Calculated properties

We ran HSE06 on a (110) slab of GaAlNP (Pmc2$_1$) (9.1 Å slab) and found that its ⟨d$_{NN}$⟩ is 1.971 angstrom, its extent of the slab's atomic coordinates along the surface normal is 7.904 angstrom and its min. internuclear distance is 1.765 angstrom.
When Ca$_2$ScSbO$_6$ (Fm-3m) is calculated with PBEsol (remark: doubtful), the directional harmonic mean hole mass ⟨1/m$_h$*⟩⁻¹ is 1.130 m₀.
When Hf$_{V}$ in ZrVGe (I4/mmm) (1 in every 10 substituted) is calculated with r2SCAN, the unit cell dimension a is 3.752 angstrom, the unit cell dimension c is 14.64 angstrom, the average distance from the impurity site to the 8 nearest atoms is 2.757 angstrom and the ΔV/V (per-atom volumes) is 1.775 %.
We ran rVV10 on P$_{Te}$ (site 2 of 4) in HfTiSe$_2$Te$_2$ (P3m1) (1 in every 12 substituted) and found that its substitution energy E$_{sub}$ is 0.7 eV.